{"compound": "VP2H8Br6", "space_group": "I4/m", "method": "r²SCAN+rVV10", "magnetisation [T]": 0.039}
{"compound": "AgVLa2N", "space_group": "P4/mmm", "method": "r²SCAN", "magnetisation [T]": 0.25, "spin polarisation at Fermi level [%]": -1}